First-principles data

| crystal | symmetry | system | theory | result |
|---|---|---|---|---|
| Cr5Se8(100) slab | #12 | half a plane of Cr termination above Se | DFT (r2SCAN) | displacement of surface chromium atoms away from the middle of the slab -0.49 Å |
| C4H14F2N2O10P2U2(001) slab | #2 | H (out of NHF) termination above NF (out of NHF) and H | r²SCAN+rVV10 | displacement of surface hydrogen atoms away from the middle of the slab -0.10 Å |